ZnSb2 [P21/c, no. 14]; r2SCAN and r2SCAN+rVV10; static dielectric constant: 14.9